Calculated properties

r²SCAN run on Hf8CN4 (R-3m), Zr substituting for Hf (3-fold site), 1 in 32 finished: substitutional energy = -0.1 eV
optB88-vdW run on triclinic Sn₃Ge₂S₅Se₅ (P1, triclinic), substitutional tellurium on the sulfur site (site 2 of 5), 1 in 10 (remark: doubtful: it includes the strain energy of another functional's geometry) finished: substitutional energy = 0.8 eV